{"compound": "monoclinic ZrO2", "space_group": "P21/c", "system": "Cl on O's site next to Ta on Zr's site, charge -1, spin 1/2, on the O site with 3 Zr at a mean 2.09 Å, about C1 symmetry, nucleus: Zr with 6 O at 2.03 to 2.26 Å and 1 Cl at 2.60 Å, 3.64 Å from the atom with the most spin", "method": "HSE06", "remark": "hardly checked against measurements for such a metal; this charge is never the stable one; the isotropic part is numerically unsure by about 3 MHz; the isotropic part lacks core polarization", "smallest-magnitude principal value of the ⁹¹Zr hyperfine tensor [MHz]": -12.7, "zirconium-91 principal hyperfine coupling (intermediate in magnitude) [MHz]": -13.3, "⁹¹Zr principal hyperfine coupling constant of largest magnitude [MHz]": -15.8}